First-principles data

At the transition-state theory on rev-vdW-DF2//r2SCAN+rVV10 level, the reaction O-H* + Si2H6 → O-SiH3* + SiH4 on amorphous HfO2 with 6.7 OH per nm² (1.19 nm² cell, gas at 10 Pa) (remark: this method missed its lab check on sticking probabilities; one patch of a glass that a learned potential made; with estimated vibrations) shows a lg(k/s⁻¹) for the reaction starting from the adsorbed state, 250 °C of 1.8.